Calculated properties

Crystal & Space group & Theory & Remark & Formation energy per atom [eV per atom] \\
\hline
tetragonal Ta2Cu3 & I4/mmm, tetragonal & RPA@r²SCAN & - & 0.1 \\
BeZnSeTe & R3m & HSE06 & - & -0.7 \\
tetragonal Ni5Co2Sn & I4/mmm, tetragonal & vdW-DF-cx & doubtful: it includes the strain energy of another functional's geometry & 0.0 \\
tetragonal FeMnPt4Ni4 & P4mm, tetragonal & r²SCAN+rVV10 & not the ground state; doubtful: it includes the strain energy of another functional's geometry & -0.2 \\